According to DFT-r2SCAN, CaHgF$_4$ in P4/nmm (2 + 2 superlattice) has a heat of formation of -2.93 eV per atom.